DFT results

| Formula | Symmetry | System | Method | Computed E_gap [eV] |
|---|---|---|---|---|
| Mg₄MnCd₃S₄Te₄ | Cm | under uniaxial strain of +3% in the [010] direction | HSE06 | 2.28 |
| WMoP₂Sb₂ | Cm | +2.4% isotropic strain within the (001) plane | SCAN | 0.00 |